| Crystal | Space group | Case | Functional | Remark | Result |
|---|---|---|---|---|---|
| the reaction Rh(C2H4)2(acac)* → Rh(CH3C(O)CHC(CH2)O)(C2H4)2* + H* on Rh(211) precovered with 1.7 acac per nm² | - | 1.78 nm² cell, acac: acetylacetonate | harmonic transition-state theory on optB88-vdW//rev-vdW-DF2 | the same calculation in rev-vdW-DF2 missed its lab check on clean surfaces' barriers; any barrier to entering the layer is left out; may be too fast, as any rise to the separated fragments isn't counted | log₁₀ of the reaction probability per gas-surface collision at 300 °C, without blocking by the layer -0.1 |
| hydroxylated rutile SnO2(110), with 4.7 terminal OH and 4.7 bridging OH per nm² | - | reaction O-In(acac)2* + H2O → O-In(OH)(acac)* + Hacac (co-reactant's ligand exchange; following O-H* + In(acac)3 → O-In(acac)2* + Hacac; the grafted In is bonded to one O and one OH of the surface), 1.29 nm² cell | RPBE//r2SCAN+rVV10 | r2SCAN+rVV10 missed its lab check on barriers; a higher saddle may lie on the way; other bonds change too; sensitive to the slab's thickness | reverse activation barrier measured from the adsorbed final state 0.55 eV; effective energy barrier including the desorption step (largest climb from any state to any later state) 0.74 eV |
| Si/Ce co-substituted Pca2₁ ZrO₂ (Si on 3.12% of cation sites, Ce on 3.12% of cation sites) | - | stress-free, one quasi-random Zr30SiCeO64 cell, uniform polarization reversal with the polar and spacer layers swapping roles | r2SCAN+rVV10 | this method missed its lab check; real films switch at far lower fields | intrinsic coercive field from max. dE/dP along the path, forward switching 6.8 MV/cm; ideal coercive field from the steepest point of the switching energy profile, backward 6.6 MV/cm |
| pristine Mo(110) | - | band of the up-and-down vibration of H bonded to three Mo (mixed with the in-plane vibration of H bonded to three Mo; one mode per cell) at the reacting site after the step Et* → CH2=CH2* + H* (earlier: Et is adsorbed alone), 1.1 nm² cell | DFT-PBEsol | not checked against measurements; the product may have lower forms | IR band intensity per simulation cell (electric field along the surface normal) 0.3 km/mol |
| borosilicate glass with a 4:15 molar ratio of boron to silicon (model composition Si₃₀B₈O₇₂) | - | reaction Si-O + HCl → Si-Cl + H-O of one molecule with one Si-O bond, at one 1.62 Å bond picked for a low transition state, with the attacked Si bonded to 4 O, and the leaving O to 2 Si at an angle of 127° to the bond, before the molecule comes | r2SCAN+rVV10 | the glass is a bond-switching model | net atomic charge on the attacked Si (Bader) 3.26 e; net Bader charge on the departing O -1.62 e |
| CH₂NH* → CH₂N* + H* on the Al-terminated NiAl(100) surface | - | - | r2SCAN+rVV10//rev-vdW-DF2 | the same calculation in rev-vdW-DF2 missed its lab check | activation barrier relative to the adsorbed reactant 2.01 eV; transition-state energy relative to the gas-phase reactant -1.06 eV |
| individual W adatom on the (2×1) reconstruction of Si(100) with all dimer atoms singly Cl-terminated | - | including any reaction with the surface | HSE06+D3(BJ)//r2SCAN+rVV10 | the same calculation in r2SCAN+rVV10 missed its lab check; an atom lies within the surface; it reacts with the surface, and a lower structure may well be missing | adatom binding energy Eb, free-atom reference (positive = bound) 5.09 eV |
| SiH₂Cl₂ on clean Cu(110) | - | coverage 0.93 per nm², intact | r2SCAN+rVV10 | at best metastable, as a reacted form is lower in r2SCAN+rVV10 | shortest adsorbate–surface Si–Cu distance 2.40 Å; shortest adsorbate–surface Cl–Cu distance 2.37 Å; shortest adsorbate–surface H–Cu distance 1.63 Å; largest Si-H bond length change upon adsorption 0.193 Å; largest Si-Cl bond length change upon adsorption 0.182 Å |
| wurtzite AlN | P63mc | Hf on Al's site next to S on N's site, charge +1, spin 1/2, about Cs symmetry, nucleus: Al with 3 N at 1.85 to 1.86 Å and 1 S at 2.21 Å, 3.75 Å from the atom with the most spin, mean of 2 alike | DD-PBE0 on HSE06 geometries | - | e²qQ/h of ²⁷Al 12.4 MHz; site spin magnetisation (Voronoi-cell integration) 0.008 electrons |
| amorphous silicon nitride with excess silicon and 13 at.% incorporated H (SiN:H, simulated as Si₅₂N₅₆H₁₆) | - | reaction Si-H + HCl → Si-Cl + H2 of one molecule with one Si-H bond, at one 1.48 Å bond picked as typical, with the attacked Si bonded to 1 H, 2 N and 1 Si, and the leaving H to 1 Si | transition-state theory on r2SCAN+rVV10 | not checked against measurements; the glass is a bond-switching model; the highest of 2 saddles; a higher saddle may lie on the way; no tunnelling or back reaction | log10 of the pre-exponential factor in s⁻¹ at 25 °C, including the zero-point contribution 13.8; log10(k/s⁻¹) at 400 °C, with the molecule already next to the bond 6.2; log10 per-bond rate (s⁻¹, equilibrated with 1 bar of gas, 400 °C) -5.3; log10 of the pre-exponential factor in s⁻¹ at 400 °C, including the zero-point contribution 13.7; log10(k/s⁻¹) at 900 °C, with the molecule already next to the bond 9.5; log10 per-bond rate (s⁻¹, equilibrated with 1 bar of gas, 900 °C) -0.2 |
| gaseous InF3(NCMe) | - | name: (acetonitrile)trifluoroindium | binary-encounter-Bethe (BEB) theory on G0W0 levels//ωB97X-D3(BJ) | not checked against measurements | total EI cross section (15 eV) 0.512 Å²; total EI cross section (20 eV) 2.77 Å²; total EI cross section (30 eV) 6.87 Å²; total EI cross section (50 eV) 11.3 Å²; total EI cross section (70 eV) 13.0 Å²; total EI cross section (100 eV) 13.6 Å² |
| H₃PO₄-promoted aqueous hydrolysis of the Si-H bond of the native-oxide-on-silicon model cluster Si(OSiH₃)(SiH₃)₂-H | - | 3 further explicit waters, etchant at 1 mol/L, associative path | ωB97M-V/SMD//B3LYP-D4 | this method missed its lab check; the change with temperature is unreliable | Gibbs free energy barrier at 80 °C (largest rise from the reactants or any preceding minimum) 115.9 kJ/mol; log10 k (Eyring, per bond, k in s⁻¹, 80 °C, 1 M etchant) -4.3; Gibbs free energy barrier at 160 °C (largest rise from the reactants or any preceding minimum) 132.9 kJ/mol; log10 k (Eyring, per bond, k in s⁻¹, 160 °C, 1 M etchant) -3.1 |
| amorphous In-Ga-Zn oxide (In:Ga:Zn = 10:1:1) | - | In atom (bonded to 6 O; 2.40 Å from the defect) at interstitial H (charge -1; as a hydroxyl; nearest metals In at 2.4 Å, In at 2.7 Å, In at 2.8 Å, Ga at 2.9 Å and In at 3.4 Å) | DFT-r2SCAN | such values missed their lab check, which had only other elements; a learned potential made the glass; the structure isn't a minimum in HSE06; it may ionize in a larger cell; metals trap two of the electrons, and in HSE06 such forms are almost never as stable as charge +1; includes a lasting rearrangement of the glass | ¹¹⁵In quadrupolar coupling constant C_Q 168 MHz; asymmetry parameter of the nuclear quadrupole interaction 0.53 |
| Ta2N | P-3m1 | free-standing 0.44 nm diameter [10-10] nanowire, 6 atoms per repeat, as Ta4N2 | PBEsol + non-self-consistent spin-orbit coupling on rescaled r2SCAN geometries | functionals differ widely on its moments | DOS at EF 1.13 states/(eV atom) |
| SiMe3Cl adsorbed on α-cristobalite SiO2(101) with 4.9 OCH3 per nm² | - | coverage 0.61 per nm², intact | r2SCAN+rVV10 | distant slab atoms move, so it may depend on the cell's size | shortest nonbonded H···O distance between adsorbate H and surface O 2.49 Å; largest Si-Cl bond length change upon adsorption 0.013 Å |
| Si₀.₅Ge₀.₅(100) surface with OH bound to the Si atom and H to the Ge atom of each dimer, on alternating sides of the row | - | W atom (in F5W; bonded to 5 F, and to O of the surface) of the adsorbed product of the step O-H* + WF6 → O-WF5* + HF, coverage 0.82 per nm² | r2SCAN on r2SCAN+rVV10 geometries | one random arrangement of the alloy; the product may have lower forms | Bader atomic charge q(W) in the electronic ground state 3.31 e |